HSE06 gives the (11-20) surface of In2AsSb [P3m1] (4.5 Å film) an IP of 5.54 eV. PBEsol predicts that the (0 1 0) surface of Ge5 Sn1 [#44] (H-terminated 6.2 Å slab) has an IP of 4.33 eV. PBEsol predicts that a (0001) film of MgTiO3 (about 9 Å thick, with Ge for the outermost Mg) has an IP of 6.17 eV. PBE+D3(BJ) gives a sheet of BiSb3Se2Te4 [Cm] (1 layer) an IP of 5.01 eV. PBEsol predicts that the (11-20) surface of CdAs2O6 [P-31m] (7.3 Å film) has an IP of 7.68 eV. HSE06 predicts that the (11-20) surface of Li5 Na1 P2 [#156] (6.5 Å thin film) has an IP of 3.78 eV. r2SCAN+rVV10 predicts that a freestanding sheet of Hf1 Pt1 Se4 has an IP of 5.45 eV. r2SCAN+rVV10 predicts that a freestanding sheet of Mo1 S2 Se2 W1 [#8] (1-layer slab) has an IP of 5.71 eV. vdW-DF-cx gives the (1 1 0) surface of zinc-blende SiGe (H-terminated 3.9 Å slab) an IP of 5.01 eV. LDA predicts that the (11-20) surface of MgZnO2 [R-3m] (7.6 Å film) has an IP of 5.09 eV. r2SCAN+D3(BJ) gives the (1 0 0) surface of Be2 Cd3 S4 Te1 [#119] (5.8 Å thin film) an IP of 4.22 eV. PBE gives the (0 0 1) surface of NaCl-type RbBr (17.0 Å thin film) an IP of 5.82 eV. PBEsol+U predicts that the (1 0 0) surface of Hf1 O4 Ti1 [#119] (7.8 Å thin film) has an IP of 6.67 eV. PBEsol predicts that the (0001) surface of ilmenite-type CdSnO3 (20.0 Å thin film) has an IP of 6.42 eV. LAK gives the (0 1 0) surface of Bi3 Sb1 Se1 Te5 [#8] (6.5 Å thin film) (remark: doubtful: the cells may differ in a second way, such as a distortion that only some of them made, so their differences needn't come from the stated change) an IP of 4.63 eV. PBE gives the (11-20) surface of C1 Ge1 Si2 [#156] (7.0 Å thin film) an IP of 4.60 eV.